{"formula": "Pt5 Rh4 Zn1", "sg": "P4/mmm, no. 123", "case": "(110) facet, 7.7 Å film", "xc": "DFT (PBEsol)", "electronic DOS in a window of about ±0.2 eV centered on the Fermi energy [states/eV per atom]": 1.539}
{"formula": "Pd2 Ta1", "sg": "Immm, no. 71", "case": "(100) facet, 4.3 Å film", "xc": "HSE06 hybrid DFT", "electronic DOS in a window of about ±0.2 eV centered on the Fermi energy [states/eV per atom]": 0.503}
{"formula": "Ba1 Cu2 Si1", "sg": "Pmmn, no. 59", "case": "(100) facet, 6.2 Å film", "xc": "HSE06 hybrid DFT", "electronic DOS in a window of about ±0.2 eV centered on the Fermi energy [states/eV per atom]": 0.271}
{"formula": "NiCu3", "sg": "P4/mmm", "case": "(110) surface, 5.3 Å film", "xc": "mBEEF", "electronic DOS in a window of about ±0.2 eV centered on the Fermi energy [states/eV per atom]": 0.649}